Calculated properties

TiSnTaSe₆ [P3m1], P(Se) (site 6 of 6), sublattice concentration 1/24 / HISS / electronic DOS in a window of about ±0.4 eV centered on the Fermi energy 0.209 states/eV per atom
LiTl₂TiCl₆, (10-10)-oriented film, ca. 12 Å thick, in the ordered crystal's own setting / r2SCAN meta-GGA / max. atomic spin moment ms 0.846 μB
Y₂Cu₂O₂SeS [Imma] / r2SCAN meta-GGA / hole eff. mass (directional harmonic avg.) 0.832 m0 / excess enthalpy over a mechanical mixture of P4/nmm YCuOSe and P4/nmm YCuOS 3.397 meV atom⁻¹
V₆FeIr [Pm-3], Co(Fe), sublattice concentration 1/4 / DFT-LDA (remark: doubtful: it includes the strain energy of another functional's geometry) / substitutional energy 0.06 eV
AuCu₄Zn₄ [I4/mmm] / r2SCAN meta-GGA / volume per atom 13.1 A^3/atom
Hf₂Rh₂Au [P4/mbm], (100) facet, 11.0-Å-thick slab / r2SCAN meta-GGA / surface energy γ 1.84 J m-2
MgInBi [F-43m], neutral Mgᵢ, 24-atom host supercell / SCAN (remark: doubtful: the moment doesn't fit the electron count, so bands are partly filled on this k-mesh) / total spin magnetic moment of the cell 0.555 μB / max. atomic spin moment ms 0.018 μB
CaO₃ [Aea2], (010) facet, 9.1-Å-thick slab / HSE06 hybrid DFT / computed lowest direct band-gap energy E_dir 4.821 eV
Ti₄C₂O [C2/m], (001) facet, 13.9-Å-thick slab / r2SCAN meta-GGA / surface energy γ 2.30 J m-2
Ta₃Nb₂Mo [Cmmm] / r2SCAN meta-GGA / average bond length from Ta to its 8 closest atoms 2.854 Å
TaWMoSe6 [Cm], sheet, 2 layers / DFT-LDA / workfunction 5.64 eV
Pd₅HgAs [P4/mmm] / r2SCAN+D3(BJ)-ATM / electronic DOS in a window of about ±0.4 eV centered on the Fermi energy 0.392 states/eV per atom
K₂ScBiTe₄ [P2/m], Pb(Bi), sublattice concentration 1/4 / r2SCAN meta-GGA / substitutional energy 0.36 eV
aluminum niobate [I4₁md], (110) facet, 9.1-Å-thick slab / vdW-DF2 / ionization potential 8.23 eV
LiSrCrF₆ [P312], neutral V(F), 27-atom host supercell / PBEsol+DMFT / largest paramagnetic-state d-shell local moment at long times 3.903 μB / largest instantaneous d-electron local moment 3.938 μB
Sc₆RuP₂ [P-62m] / HSE06 hybrid DFT / electronic DOS in a window of about ±0.2 eV centered on the Fermi energy 0.931 states/eV per atom
TiTaSi [P4/nmm], (100) facet, 10.7-Å-thick slab / DFT (PBEsol) / surface energy γ 2.64 J m-2
TiCr2, (10-10) film, about 8 Å thick, with Fe for the outermost Cr / DFT-LDA / net magnetization 0.00 Bohr magnetons per atom
Zr₃PdNiCuAl₃ [P-6] / PET-OMat-S (machine-learned potential) / volume per atom 16.9 A^3/atom
PtNi4CuAl6 [P4mm], neutral Ni vacancy (site 2 of 4), 24-atom cell, from the pure elements / vdW-DF2 (remark: doubtful: it includes the strain energy of another functional's geometry) / E_f 0.90 eV
Ba₂GeO₂S₂ [P2₁/m] / DFT (PBEsol) (remark: without LO-TO splitting) / highest Γ-point phonon frequency 678 cm⁻¹
pyrite-type SnO2 [Pa-3], P substituting for Sn, 1 in 8 / r2SCAN meta-GGA / a 5.064 Å / avg. dopant–NN distance (6 neighbors) 1.790 Å / relative change in mean atomic volume -2.764 %
Hf3Co4Ge2Si2 [Immm], neutral Ge vacancy, 33-atom cell / DFT (PBEsol) / electronic DOS in a window of about ±0.4 eV centered on the Fermi energy 0.688 states/eV per atom
Ba₂Ir₂BGe₂ [C2/m], neutral V(B), 28-atom host supercell / r2SCAN+SOC / electronic DOS in a window of about ±0.4 eV centered on the Fermi energy 0.342 states/eV per atom
NbNi2Sn [Fm-3m], In substituting for Sn, 1 in 8 / optPBE-vdW (remark: doubtful: it includes the strain energy of another functional's geometry) / substitutional energy -0.11 eV
In₅S₈ [I-4m2], Ge(In) (4-fold site), sublattice concentration 1/10 / DFT-LDA (remark: doubtful: it includes the strain energy of another functional's geometry) / substitutional energy 0.49 eV
ordered HfSe₁.₅Te₀.₅ [C2/m] / r2SCAN+D3(BJ) / a 26.54 Å / lattice constant b 3.797 Å / c-axis length 6.582 Å
molybdenum diarsenide [Cmc2₁], neutral V(As) (4-fold site), 36-atom supercell, As-rich conditions / DFT (PBEsol) / E_f 2.93 eV
MnNi₃ [P6₃/mmc], Cd(Mn), sublattice concentration 1/6 / DFT (PBEsol) / substitutional energy 0.97 eV
BaCaCdAs2 [Cmc21], (100) surface, 6.6 Å film / HSE06 hybrid DFT / computed band gap 0.97 eV
Hf4Zr3C7 [R-3m], neutral C vacancy (site 4 of 4), 42-atom cell, from the pure elements / r2SCAN+SOC (remark: doubtful: it includes the strain energy of another functional's geometry) / E_f 1.25 eV
K2OsRuO6 [R-3m] / GAM (remark: doubtful: it includes the strain energy of another functional's geometry) / ΔEf -0.87 eV atom⁻¹